{"formula": "hydroxylated wurtzite ZnO(0001) (5.6 bridging OH/nm²)", "case": "surface O atom (bonded to Zn, and to In of the adsorbate; 0.7 Å above the adsorbate-free surface's top heavy atom) beside the adsorbed product of the step O-H* + In(NMe2)3 → O-In(NMe2)2* + HNMe2, areal coverage of 0.92 per square nanometer", "xc": "r2SCAN ΔSCF on r2SCAN+rVV10 geometries", "remark": "its lab check passed, but had no case like this; the slab has an unscreened polarization field; the product may have lower forms", "core-hole screening contribution to the O 1s BE shift relative to the substrate signal [eV]": -0.07}